First-principles data

[PBE0-D3(BJ)//ωB97X-D3(BJ)] gas-phase dissociative ionization e⁻ + AlH(NHtBu) → Al(NHtBu)⁺ + H + 2 e⁻ (remark: not checked against measurements): thermochemical threshold energy at 0 K = 9.46 eV
[r²SCAN+rVV10//rev-vdW-DF2] SiCl3OH_ads → SiCl3_ads + OH_ads step on the Ru/Si-terminated surface of CsCl-type RuSi(110) (remark: not checked against measurements): reaction energy (each species adsorbed separately) = -0.27 eV